{"formula": "Si(001)-(2×1) with SB steps lacking rebonded edge atoms and H passivation away from the reaction site", "case": "reaction SiH2Cl2(g) → SiHCl2* + H* (dissociative adsorption) at two neighbouring atoms of a step's edge (bare Si and bare Si), 4.73 nm² surface cell", "xc": "HSE06-D3(BJ)//r²SCAN+rVV10", "remark": "not checked against measurements", "adsorption energy before reaction (negative if bound) [eV]": -0.52, "overall reaction energy, from the separated reactants to the product [eV]": -2.62}
{"formula": "α-cristobalite SiO2(101) with 4.9 Si-CH3 per nm²", "case": "etch step (*O)3Si(CH3) + H2O(g) → (*O)2Si(CH3)(OH) + *OH (H2O breaking the Si-O back bond), 1.63 nm² surface cell", "xc": "r²SCAN+rVV10", "remark": "not checked against measurements", "reactant adsorption energy (negative if bound) [eV]": -0.41, "energy of the product state with respect to the non-interacting reactants [eV]": 1.00, "reaction energy E_rxn of product formation at the best site located, referenced to infinitely separated reactants [eV]": -0.10}
{"formula": "clean amorphous HfO2 surface", "case": "etch step PF3(g) → F (on 1 Hf) + PF2 (on 1 O) (PF3 breaking its P-F bond), 1.19 nm² surface cell", "xc": "RPBE//r²SCAN+rVV10", "remark": "not checked against measurements; one patch of a glass that a learned potential made", "adsorption energy before reaction (negative if bound) [eV]": -0.03, "reaction energy ΔEr from the isolated reactants to the product [eV]": -1.17}
{"formula": "clean Si(001)-2×1, with one As atom just under the site", "case": "reaction SiH2Cl2(g) → SiHCl2* + H* (dissociative adsorption) at the two atoms of one dimer (bare Si and bare Si), 2.36 nm² cell", "xc": "HSE06-D3(BJ)//r²SCAN+rVV10", "remark": "not checked against measurements; its electronic state is in doubt", "adsorption energy before reaction (negative if bound) [eV]": -0.46, "overall reaction energy, from the separated reactants to the product [eV]": -2.24, "E_rxn at the most stable site found (product vs. separated reactants) [eV]": -2.48}